Computed values

HSE06 run on La3Se2SF3 (R32) finished: computed band gap = 2.30 eV